Calculated properties

| compound | symmetry | theory | remark | ΔE_mix vs. I41/a HfGeO4 and I41/a TiGeO4 [meV atom⁻¹] |
|---|---|---|---|---|
| HfTiGe2O8 | #82 | B3PW91 | doubtful: it includes the strain energy of another functional's geometry | 14.01 |